First-principles data

Task: estimate the ωB97X-D3(BJ) result for the gas-phase reaction CoCp2 + Si(NH2)4 → Co(NH2)Cp + Si(NH2)3(cyclo[CHCHCHCHCH]) (second reactant: a molecular model of an amino group; surface modeled: silicon nitride) (remark: another of the model's groups binds in the highest saddle, which may lie too low).
Answer: transition-state entropy at 298 K and 1 bar (relative to the separated reactants, doublet path) -187.5 J/(mol K) and zero-point contribution to the transition-state enthalpy (relative to the separated reactants, doublet path) 13.6 kJ/mol

Task: estimate the DD-PBE0 on HSE06 geometries result for the point defect As(In) in indium phosphide (charge +1, spin 1/2, about Td symmetry, nucleus: In with 4 P at 2.55 to 2.56 Å, 6.47 Å from the atom with the most spin, mean of 12 alike) (remark: the isotropic part lacks core polarization).
Answer: A_iso(¹¹⁵In) -2.33 MHz and b(¹¹⁵In) (A∥ = a + 2b) -0.14 MHz

Task: estimate the PBEsol ΔSCF on HSE06 geometries result for an O atom (bonded to 2 Si at 1.60 to 1.61 Å with an angle of 150°; 3.1 Å from the defect's centre; 3.6 Å into the amorphous SiO2 from the interface at the Si face (0001) of 4H-SiC) at an O vacancy with added 2 H (charge 0; 1.0 Å into the amorphous SiO2 from the interface at the Si face (0001) of 4H-SiC) in a stack of SiO2 on the polar planes of SiC (4H polytype) (remark: atoms' shifts narrowly missed their lab check; one small model of the interface).
Answer: defect-induced shift in the O 1s binding energy of the same atom -0.15 eV, ΔE_B^initial(O 1s) vs. the same atom without the defect -0.15 eV and final-state component of the O 1s CLS vs. the same atom in the defect-free cell 0.00 eV

Task: estimate the r2SCAN+rVV10//rev-vdW-DF2 result for an adlayer of EtCp on Al/Ru-terminated RuAl(110) (1.77 nm² cell) (remark: not checked against measurements; a forced packing, past saturation; the slab's lower magnetic state isn't used).
Answer: adsorbate formation energy averaged over the layer, 4.5 nm⁻², with chemical potentials set by CH4(g) and H2(g) 7.24 eV

Q: What does DFT-r2SCAN give for a Zn atom (bonded to 4 O; to 5 O without the defect; 2.61 Å from the defect) at an O vacancy (charge +2; the missing O was bonded to 2 Ga and 2 Zn; nearest metals Ga at 1.8 Å, Ga at 2.0 Å, Zn at 2.1 Å, Zn at 2.6 Å and Zn at 3.4 Å) in amorphous GaZnO_x (Ga/Zn = 1/1) (remark: such values missed their lab check; a learned potential made the glass)?
A: The C_Q (e²qQ/h) of ⁶⁷Zn is 22.2 MHz and the η (EFG) is 0.44.

Q: What does r2SCAN+rVV10 give for one CH4 molecule in As2Se3 glass (at one cell's lowest site, centred 3.05 Å from the nearest atom of the undisturbed glass, closest contact H to As 2.98 Å) (remark: not checked against measurements; a learned potential made the glass)?
A: The ΔE_sol (free gas → dissolved state, negative if exothermic) is -0.19 eV and the zero-point energy correction to the solution energy is 0.05 eV.

Q: What does DFT-r2SCAN give for C diffusion along the Mo Σ13(510)[001] symmetric tilt GB (bcc) (remark: this method missed its lab check)?
A: The ΔE_sub of C relative to the most stable C state there is 1.83 eV and the relative energy of interstitial C, referenced to the most stable C state there is 0.00 eV.

Q: What does ωB97M-V/SMD//B3LYP-D4 give for the aqueous-phase reaction of H2O with SiF3-Si(OH)3 (Si cluster model) that breaks the Si-Si bond (3 further explicit waters, in pure water, associative path) (remark: this method missed its lab check)?
A: The Gibbs free energy of the reactant complex relative to the separated reactants at 25 °C is 1.9 kJ mol⁻¹, the relative Gibbs free energy of TS1 (Si-O bond forming and 2 H transfers, 25 °C, separated reactants set to zero) is 40.9 kJ mol⁻¹, the ΔG(separated reactants → intermediate adduct) at 25 °C is 11.2 kJ mol⁻¹, the Gibbs free energy of TS2 (Si–Si cleavage and H transfer) relative to the separated reactants at 25 °C is 88.1 kJ mol⁻¹ and the Gibbs energy ΔG of the post-reactive complex relative to the reactants at infinite separation (25 °C) is -119.5 kJ mol⁻¹.

Task: estimate the HISS result for W on Hf's site next to interstitial H in monoclinic HfO2 in P21/c (net spin 2 μB at charge -1 and 1 μB at charge -2, in a metastable form at charge -1).
Answer: mass-weighted atomic displacement between the relaxed -1 and -2 charge states 5.64 amu^½ Å and largest atom displacement on changing charge state, -1/-2 0.56 Å

Q: What does r2SCAN ΔSCF give for a Zn atom (with a share of the trapped electrons; neighbours O at 1.97, 2.03 and 2.11 Å; nearest metal In at 2.71 Å; 2.46 Å from the defect) at an O vacancy holding one H (charge -1; as H on metal; the missing O was bonded to 1 Ga and 3 Zn; nearest metals Zn at 1.7 Å, Ga at 2.1 Å, Zn at 2.5 Å, Zn at 2.8 Å and In at 2.8 Å) in amorphous multicomponent oxide with In, Ga and Zn cations in a mole ratio of 2:1:2 (remark: not checked against measurements; a learned potential made the glass; it may ionize in a larger cell; metals trap two of the electrons, and in HSE06 such forms are almost never as stable as charge +1; without the cell's charged background, about 0.2 eV higher per unit of positive charge)?
A: The Zn 2p core-level binding energy shift relative to the Zn average in the defect-free film is 0.23 eV.

Task: estimate the HSE06 ΔSCF on r2SCAN+rVV10 geometries result for a surface Ti atom (bonded to 5 O, and to Cl of the adsorbate; 0.8 Å below the adsorbate-free surface's top heavy atom) beside reacted SiH2Cl2 (split into ClH2Si (on O and Ti) and Cl (on Ti)) on bare anatase-phase TiO2 (101) substrate (coverage 0.86 per nm²) (remark: its lab check passed, but had no case like this; other products may be lower; less sure for a transition metal in a compound).
Answer: binding energy offset of the titanium 2p3/2 photoemission peak from the substrate's own peak -0.16 eV

Task: estimate the r2SCAN+rVV10 result for the etch step (*Ge)(*GeH)2Ge(OH) + H2O(g) → (*GeH)2Ge(OH)2 + *GeH (H2O breaking the Ge-Ge back bond) on H/Ge(110) at a coverage of one H on every top-layer Ge atom (1.36 nm² cell) (remark: its k-points omit Γ, so the gap may be too wide).
Answer: slab valence band maximum (VBM) including surface states, relative to vacuum, before reaction -5.12 eV and vacuum-referenced lowest unoccupied eigenvalue of the slab prior to the step -3.00 eV

Task: estimate the rev-vdW-DF2//r2SCAN+rVV10 result for the etch step PF3(g) → F (on 2 Ga) + PF2 (on 1 Ga and 1 O), with the surface's Ga-O parted (PF3 breaking its P-F bond) on clean (010) face of beta-Ga2O3 (1.37 nm² cell) (remark: not checked against measurements; the adsorbed state is a chemically bound adduct; the path starts from an adduct; the surface is metastable, as it has a lower form).
Answer: E_ads of the reactant (negative if bound) -0.93 eV

Task: estimate the LAK on r2SCAN geometries result for a Ga atom (bonded to 5 O; 3.98 Å from the defect) at an O vacancy holding one H (charge +1; as H on metal; the missing O was bonded to 1 In, 1 Ga and 1 Zn; nearest metals Ga at 1.9 Å, In at 2.1 Å, Zn at 2.2 Å, Ga at 3.5 Å and Zn at 3.6 Å) in amorphous multicomponent oxide with In, Ga and Zn cations in a mole ratio of 1:4:1 (remark: such values missed their lab check; a learned potential made the glass; the sign means little, as η is near 1).
Answer: ⁷¹Ga quadrupole coupling constant (C_Q) -18.6 MHz

Q: What does RPBE//rev-vdW-DF2 give for the reaction Ru(hfac)2(CO)2(g) + 11 HCHO(g) → Ru(s) + 3 C2H4(g) + 17 CO(g) + 12 HF(g) (hfac: hexafluoroacetylacetonate) (remark: this method missed its lab check, putting depositions too far uphill)?
A: The reaction energy without zero-point or thermal corrections is 0.70 eV, the Gibbs reaction energy at 200 °C, all gases at 1 bar each is -15.01 eV, the Gibbs reaction energy at 300 °C, all gases at 1 bar each is -18.06 eV and the Gibbs reaction energy at 400 °C, all gases at 1 bar each is -21.10 eV.

Q: What does HSE06-D3(BJ)//r2SCAN+rVV10 give for the reaction GeCl4(g) → GeCl3* + Cl* (dissociative adsorption; GeCl3 goes to the Sn atom and Cl to the Ge atom) at neighbouring atoms of two dimers in one row (bare Ge and bare Sn) on 2×1-reconstructed Ge(001), otherwise H-terminated (2.56 nm² cell) (remark: r2SCAN+rVV10 missed its lab check on barriers; a lower path may exist)?
A: The surface reaction barrier from the adsorbed reactant, E_act is 0.40 eV, the transition-state energy relative to the separated reactants is -0.27 eV, the reverse barrier height E_b,rev is 2.37 eV and the E_a,overall (largest energy increase from any state to a later one) is 0.40 eV.

Task: estimate the DFT-r2SCAN result for ZnSe (F-43m) with Br replacing 3.12% of the Se atoms (6.9×10²⁰ cm⁻³) (periodic array of neutral dopants, at the undoped r2SCAN lattice, no spin-orbit coupling) (remark: the same calculation in HSE06 missed its lab check).
Answer: theoretical shift in band-gap energy when the undoped host is given as many electrons, balanced by a uniform positive background charge -0.016 eV

Q: What does HSE06 on r2SCAN geometries give for a Ga atom (neighbours O at 1.86, 1.87, 1.88 and 1.89 Å; nearest metal Ga at 2.98 Å; 3.97 Å from the defect) at an O vacancy with one H 3.0 Å away (charge 0; as H on metal; the missing O was bonded to 2 In, 1 Ga and 1 Zn; the metals nearest to the vacant site are In at 2.0 Å, In at 2.1 Å, In at 2.5 Å, Zn at 2.6 Å and Ga at 3.2 Å) in amorphous multicomponent oxide with In, Ga and Zn cations in a mole ratio of 3:1:1 (remark: not checked against measurements; a learned potential made the glass; this method's Ga and In couplings were 30 to 70% too small in two measured radicals; the isotropic part lacks core polarization; this form is never the stable one in HSE06)?
A: The isotropic average Tr(A)/3 of the ⁶⁹Ga hyperfine tensor is 45.2 MHz, the ⁶⁹Ga principal HFCC (smallest in magnitude) is 41.8 MHz, the principal ⁶⁹Ga HFCC (middle in magnitude) is 42.0 MHz and the principal ⁶⁹Ga hyperfine coupling constant of largest magnitude is 51.7 MHz.

Task: estimate the LAK on r2SCAN+rVV10 geometries result for Ti-substituted 2H-MoS2 (P63/mmc, 12.5% of the Mo sublattice, 2.3×10²¹ dopants/cm³) (bulk layered crystal, periodic array of neutral dopants, at the undoped r2SCAN+rVV10 lattice, no spin-orbit coupling) (remark: not checked against measurements).
Answer: Fermi energy measured down from the top of the valence band in the dopant-free host with as many holes and a uniform neutralizing background 0.898 eV

Q: What does LAK on r2SCAN geometries give for an O atom (bonded to 3 In and 1 Zn; 3.31 Å from the defect) at an O vacancy holding one H (charge -1; as H on metal; the missing O was bonded to 3 In; nearest metals In at 1.9 Å, In at 2.0 Å, In at 2.7 Å, Zn at 3.0 Å and Zn at 3.1 Å) in amorphous In-Zn oxide (In:Zn = 2:1) (remark: such values missed their lab check; a learned potential made the glass; it may ionize in a larger cell; metals trap two of the electrons, and in HSE06 such forms are almost never as stable as charge +1)?
A: The ¹⁷O quadrupolar coupling constant C_Q is 2.90 MHz.

Q: What does r2SCAN+rVV10 give for SiMe3Cl adsorbed on bare amorphous Al2O3 (coverage 0.90 per nm², intact) (remark: one small patch, and a learned potential made the glass; at best metastable, as a reacted form is lower in r2SCAN+rVV10)?
A: The shortest Cl-Al bond length between adsorbate and surface is 2.43 Å, the largest Δd(Si-Cl) on adsorption is 0.084 Å and the largest Δd(Si-C) on adsorption is -0.015 Å.

Q: What does DD-r2SCAN give for the N(O)–H(i) complex in bixbyite indium oxide (net spin 1 μB at charge +3 and 0 μB at charge +2, in a metastable form at charge +3) (remark: it has rearranged away from the named sites; one charge is never the lowest (negative U); the pair isn't bound at some charges; such values missed their lab check)?
A: The Franck–Condon shift d_FC in charge state +3, from the geometry of charge state +2 is 1.30 eV and the Franck–Condon shift d_FC in charge state +2, from the geometry of charge state +3 is 1.44 eV.

Task: estimate the optB86b-vdW result for SnSSe on PtSe2 with the Se plane at the interface (Se-Sn-S upward), midway between AbC AcB and AbC BaC stacking (sites lettered from the bottom, anions in capitals, strained to a common lattice) (remark: not checked against measurements).
Answer: electrostatic potential offset between vacuum plateaus (top minus bottom) -248.2 mV

Q: What does B2GP-PLYP-D3(BJ)//ωB97X-D3(BJ) give for gas-phase DEA to MoCl5(hmds) forming MoCl5 + hmds⁻ (hmds: bis(trimethylsilyl)amido) (remark: not checked against measurements)?
A: The thermodynamic threshold energy at 0 K is -0.46 eV.